DFT results

Q: What does HSE06 ΔSCF on r²SCAN+rVV10 geometries give for a B atom (bonded to 3 C, and to Si of the surface) of intact adsorbed BMe3 on Si(100)-p(2×2) (clean, buckled dimers) (surface coverage 0.85 nm⁻²) (remark: not checked against measurements; at best metastable, as a reacted form is lower)?
A: The core-level B 1s binding-energy shift (relative to B bonded to 3 C in gaseous BMe3) is -3.98 eV.

Task: estimate the RPBE ΔSCF on r²SCAN+rVV10 geometries result for a B atom (bonded to 3 Cl, and to O of the surface) of intact adsorbed BCl3 on Ir(111)-(2×2) with 0.25 ML of O in fcc sites (surface coverage 0.98 nm⁻²) (remark: not checked against measurements; partly dissociated, with a bond stretched by over 18%; a bond of the surface opens).
Answer: boron 1s core-electron binding energy shift (ΔCEBE) from B bonded to 3 Cl in gaseous BCl3, after addition of the work function of the surface without adsorbate -3.19 eV

Q: What does HSE06 ΔSCF on r²SCAN geometries give for oxygen incorporated on the nitrogen sublattice (O_N) in h-BN (at the measured lattice, charge +1, atom: B with 2 N at 1.41 Å and 1 O at 1.49 Å, 1.5 Å from the defect) (remark: such values missed their lab check, which had only other elements)?
A: The E_B(B 1s) − E_B(B 1s, perfect crystal) is 2.59 eV.

Task: estimate the HSE06 ΔSCF on r²SCAN geometries result for a fluorine–boron defect pair (F_N–B_Ga) in gallium nitride (GaN) (charge +2, atom: B with 3 N at 1.52 to 1.53 Å, part of the defect) (remark: such values missed their lab check, which had only other elements).
Answer: B 1s core-level binding energy shift relative to substitutional B on the Ga site in charge state 0 0.76 eV

Task: estimate the r²SCAN ΔSCF on r²SCAN+rVV10 geometries result for a B atom (bonded to 3 Cl, and to O of the surface) of intact adsorbed BCl3 on bare monoclinic-phase HfO2 (-111) substrate (surface coverage 0.76 nm⁻²) (remark: not checked against measurements).
Answer: ΔBE(B 1s) vs. gas-phase BCl3 (reference B bonded to 3 Cl) -2.09 eV, initial-state contribution to the B 1s core-level shift relative to B bonded to 3 Cl in gas-phase BCl3 -0.76 eV and screening term in ΔE_B(B 1s) relative to B bound to 3 Cl in BCl3(g) -1.33 eV

Q: What does r²SCAN ΔSCF on r²SCAN+rVV10 geometries give for a B atom (in BCl2H5HfN3; bonded to 2 N and 2 Cl) of the adsorbed product of the step Hf-N-H* + BCl3 → Hf-N-BCl2* + HCl (earlier: HfCl4 binds at N-H and loses Cl as HCl, then NH3 replaces the grafted group's Cl with NH2, releasing HCl (three times)) on β-Si3N4 (0001) facet functionalized with NH2 at 6.0/nm² and NH at 6.0/nm² (surface coverage 0.67 nm⁻²) (remark: not checked against measurements; the product may have lower forms)?
A: The ΔBE(B 1s) vs. gas-phase BCl3 (reference B bonded to 3 Cl) is -5.05 eV, the initial-state contribution to the B 1s core-level shift relative to B bonded to 3 Cl in gas-phase BCl3 is -3.82 eV and the screening term in ΔE_B(B 1s) relative to B bound to 3 Cl in BCl3(g) is -1.23 eV.

Task: estimate the PBEsol ΔSCF on r²SCAN geometries result for a hydrogen–boron defect pair (H_i–B_Mg) in magnesium oxide (MgO) (charge +2, atom: B with 3 O at 1.39 to 1.40 Å and 3 Mg at 2.39 to 2.42 Å, part of the defect) (remark: such values missed their lab check, which had only other elements).
Answer: B 1s core-level binding energy shift relative to substitutional B on the Mg site in charge state +1 0.30 eV

Task: estimate the r²SCAN ΔSCF result for a boron–boron defect pair (B_Si–B_Si) in 4H-SiC (space group P6_3mc) (4H polytype, charge 0, on the Si site with 4 C at 1.89 to 1.90 Å, atom: B with 3 C at 1.63 to 1.64 Å, part of the defect) (remark: such values missed their lab check, which had only other elements).
Answer: B 1s core-level binding energy shift relative to substitutional B on the Si site in charge state -1 0.87 eV, B 1s initial-state CLS vs. B_Si (q = -1) 0.88 eV and core-hole screening contribution to the B 1s binding-energy shift with respect to substitutional B_Si with charge -1 -0.01 eV